First-principles data

At the r²SCAN level, orthorhombic RhPdBaGe$_{2}$ (space group F222) (F222 order) shows a formation energy of -0.74 eV/atom.
At the PET-MAD-S 1.6 (machine-learned potential) level, orthorhombic MgPbF$_{4}$ (space group Cmcm) shows a formation energy of -3.21 eV/atom.
At the rev-vdW-DF2 level, orthorhombic AlIn$_{2}$SbAs$_{2}$ (space group Imm2) (remark: doubtful: it includes the strain energy of another functional's geometry) shows a formation energy of -0.20 eV/atom.
According to PBEsol, trigonal PtCo$_{2}$Nb$_{3}$Si$_{3}$ (space group P3m1) has a formation energy of -0.42 eV/atom.
According to PET-MAD-S 1.6 (machine-learned potential), tetragonal SnCaTe$_{2}$ (space group P4/mmm) has a formation energy of -1.10 eV/atom.
According to PBEsol, Pb3CdSnTe5 (space group R3m) has a formation energy of -0.33 eV/atom.
At the r²SCAN level, orthorhombic ZrS$_{5}$ (space group Cmcm) (remark: doubtful: it includes the strain energy of another functional's geometry) shows a formation energy of -0.79 eV/atom.
At the SevenNet-0+D3(BJ) (machine-learned potential) level, monoclinic C$_{6}$H$_{4}$BClF$_{3}$AsO$_{2}$ (space group C2/c) shows a formation energy of -0.69 eV/atom.